Simulation summary

| compound | case | functional | remark | result |
|---|---|---|---|---|
| the reaction HI* → H* + I* on Mo(110) precovered with 10.7 O per nm² | 1.12 nm² cell | optB88-vdW//rev-vdW-DF2 | the same calculation in rev-vdW-DF2 missed its lab check on clean surfaces' barriers; the layer has a lower arrangement that the search missed; any barrier to entering the layer is left out; the saddle is mainly another motion than the bond's breaking | E_TS − E(gas-phase reactant) -0.55 eV |
| InGaZnO4 in the amorphous phase | Ga atom (bonded to 4 O; 2.75 Å from the defect) at interstitial H (charge -1; as a hydroxyl; nearest metals In at 2.6 Å, Zn at 2.6 Å, Ga at 2.7 Å, Ga at 2.8 Å and In at 3.0 Å) | DFT-r2SCAN | not checked against measurements; a learned potential made the glass; metals trap two of the electrons, and in HSE06 such forms are almost never as stable as charge +1; includes a lasting rearrangement of the glass; without the cell's charged background, about 0.2 eV higher per unit of positive charge; with the core hole its sign may differ | initial-state gallium 1s core-electron binding energy minus its mean value in the film without defects 0.07 eV; initial-state chemical shift of the Ga 1s XPS binding energy from the same atom's defect-free value -0.13 eV |
| the aqueous half-reaction [Sn(OH)(H2O)5]³⁺ + 2 e⁻ ⇌ [Sn(OH)(H2O)3]⁺ + 2 H2O | - | ωB97M-V/C-PCM//B3LYP-D4 with no outer waters and a literature proton hydration energy | the same calculation in ωB97M-V/SMD missed its lab check | standard electrode potential vs SHE 1.49 V |
| α-cristobalite SiO2(101) with 4.9 single silanols per nm² | O atom (in C6H19GaHfN3O2; bonded to Ga and Hf) of the adsorbed product of the step Ga-O-H* + Hf(NMe2)4 → Ga-O-Hf(NMe2)3* + HNMe2 (earlier: GaMe3 binds at O-H and loses Me as CH4, then H2O replaces the grafted group's Me with OH, releasing CH4 (twice)), coverage 0.61 per nm² | PBEsol ΔSCF on r²SCAN+rVV10 geometries | not checked against measurements; the product may have lower forms | ΔE_B(O 1s) relative to O bound to 2 H in H2O(g) -3.76 eV |
| Mo(110)/Ta3SiN2/Mo(110) heterostructure with bcc Mo and a melt-and-quench Ta3SiN2 layer of about 10 Å | ground state among 3 small samples only, first-named layer at the bottom, close-packed rows parallel across the stack | DFT-PBEsol | the same calculation in r2SCAN missed its lab check; a learned potential made the glass | rigid W_sep at the weakest rigid cut 5.23 J/m^2; relaxed W_sep, weakest rigid-cut plane 3.54 J/m^2; rigid work of separation between the lower Mo and the Ta3SiN2 5.62 J/m^2; rigid work of separation between the Ta3SiN2 and the upper Mo 5.62 J/m^2 |
| F-terminated Si(110) (one F per surface Si atom) | etch step (*Si)SiF3 → *SiF + SiF2(g) (SiF2 leaving; once the site has reacted with 2 F2), A_cell = 1.25 nm² | r²SCAN+rVV10 | its k-points omit Γ, so the gap may be too wide; may include the relief of strain in an etched pit | highest occupied energy level of the slab relative to vacuum after the reaction step and removal of any gaseous product -7.06 eV; bottom of the slab's unoccupied states relative to vacuum at the end of the step, with any evolved gas removed -5.06 eV |
| cyclo[C(CHC)CHCHCHCHCH]* + * → cyclo[C(CC)CHCHCHCHCH]* + H* over Ru(10-15) | - | harmonic transition-state theory on r²SCAN+rVV10//rev-vdW-DF2 | the same calculation in rev-vdW-DF2 missed its lab check on barriers | 200 °C forward rate constant, log10(k/s⁻¹) 7.0; 300 °C forward rate constant, log10(k/s⁻¹) 8.1; 400 °C forward rate constant, log10(k/s⁻¹) 8.9; lg(k_rev/s⁻¹) at 300 °C, site-normalised, unit coverages 6.1 |
| anatase-type TiO2 with S occupying 1 of the O sites in 8 formula units | vanishing stress tensor | HSE06 on r²SCAN+rVV10 geometries | the same calculation in r2SCAN+rVV10 missed its lab check; these methods wrongly put other TiO2 phases below rutile | relative energy (rutile = 0) -67.7 meV per formula unit |
| hydroxylated (-111) face of monoclinic-phase HfO2 bearing 2.3 terminal and 2.3 bridging OH groups per square nanometer | Hf atom (in C4H13HfN2; bonded to H and 2 N, and to 2 O of the surface) of the adsorbed product of the step O-Hf(NMe2)3* → O-HfH(NMe2)2* + MeN=CH2 (earlier: Hf(NMe2)4 binds at O-H and loses NMe2 as HNMe2), adsorbed at an areal density of 0.76/nm² | r²SCAN ΔSCF on r²SCAN+rVV10 geometries | its lab check passed, but had no case like this; its calibration, in a metal, may not carry over; the product may have lower forms; less sure for a transition metal in a compound | Hf 4f7/2 binding energy (referenced to the vacuum level of the adsorbate-free surface, calibrated to one measured line) 20.57 eV |
| the reaction Ni(iPr-dad)2* → Ni(iPr-dad)* + iPr-dad* on Si-terminated NiSi2(111) | iPr-dad: 1,4-diisopropyl-1,4-diazabutadiene | optB88-vdW//rev-vdW-DF2 | the same calculation in rev-vdW-DF2 missed its lab check; the path may rise further; only an estimate, as no saddle converged | E_a from the adsorbed reactant 0.62 eV; E_TS − E(gas-phase reactant) -0.87 eV |
| β-Si3N4(0001) substrate with reactive-site densities of 6.0 NH2/nm² and 6.0 NH/nm² | reaction N-H* + Hf(OtBu)4 → N-Hf(OtBu)3* + tBuOH (first ligand exchange), in-plane supercell area 1.50 nm² | ωB97M-V//r²SCAN+rVV10 | not checked against measurements | reactant adsorption energy (negative if bound) -1.05 eV; reaction energy from separated reactants to separated products -0.17 eV; overall reaction energy at the best site found, separated reactants to separated products -0.29 eV; reaction energy from separated reactants to adsorbed products, before desorption -0.69 eV; energy of desorption of the gaseous product 0.52 eV |
| polar orthorhombic (Pca21) Hf0.5Zr0.5O2 with Sc on 12.5% of the cation sites and compensating vacancies on 3.12% of the O sites | (001) film at 0% biaxial strain, one quasi-random Hf14Zr14Sc4O62 cell | r²SCAN+rVV10 | - | average effective coordination number of O 3.4; average first-shell bond length of O 2.133 Å |